Calculated properties

1. CrB-type yttrium monosilicide, r2SCAN-relaxed structure, c < a < b: LAK + Boltzmann transport with a constant mean free path (remark: the same calculation in r2SCAN missed its lab check; so anisotropic that a polycrystal's value can lie far from the mean) normal Hall coefficient at 295 K (low field along a, negative for n-type conduction) 0.270 ×10⁻¹⁰ m³/C, low-field Hall coefficient R0 for H ∥ b at T = 295 K 2.77 ×10⁻¹⁰ m³/C, ordinary Hall coefficient R0 in the low-field limit (T = 295 K, H ∥ c, negative for electrons) 0.800 ×10⁻¹⁰ m³/C, directionally averaged low-field Hall coefficient R0 at T = 295 K 1.28 ×10⁻¹⁰ m³/C
2. LuNiAl4 (Cmcm, no. 63), r2SCAN-relaxed structure, a < c < b: HSE06 + Boltzmann transport with a constant mean free path (remark: the same calculation in r2SCAN missed its lab check; so anisotropic that a polycrystal's value can lie far from the mean) normal Hall coefficient at 295 K (low field along a, negative for n-type conduction) 2.33 ×10⁻¹⁰ m³/C, low-field Hall coefficient R0 for H ∥ b at T = 295 K 1.73 ×10⁻¹⁰ m³/C, ordinary Hall coefficient R0 in the low-field limit (T = 295 K, H ∥ c, negative for electrons) 1.82 ×10⁻¹⁰ m³/C, directionally averaged low-field Hall coefficient R0 at T = 295 K 1.96 ×10⁻¹⁰ m³/C
3. YNiGe2 (Cmcm, no. 63), r2SCAN-relaxed structure, a < c < b: r2SCAN+SOC + Boltzmann transport with a constant mean free path (remark: the same calculation in r2SCAN missed its lab check; a component's sign depends on the scattering that is assumed) normal Hall coefficient at 295 K (low field along a, negative for n-type conduction) 5.46 ×10⁻¹⁰ m³/C, low-field Hall coefficient R0 for H ∥ b at T = 295 K 2.21 ×10⁻¹⁰ m³/C, ordinary Hall coefficient R0 in the low-field limit (T = 295 K, H ∥ c, negative for electrons) -0.111 ×10⁻¹⁰ m³/C, directionally averaged low-field Hall coefficient R0 at T = 295 K 2.52 ×10⁻¹⁰ m³/C
4. YPb3 (Pm-3m, no. 221), at the r2SCAN equilibrium geometry: r2SCAN+SOC + Boltzmann transport with a constant relaxation time (remark: the same calculation in r2SCAN missed its lab check on Hall coefficients for a constant mean free path) weak-field ordinary Hall coefficient at 295 K 4.55 ×10⁻¹⁰ m³/C